Simulation summary

Calculations on L11 PtCu (space group R-3m) with r2SCAN yield a mean net atomic charge of Pt from Bader analysis of -0.34 e and a mean net atomic charge of Cu from Bader analysis of 0.34 e.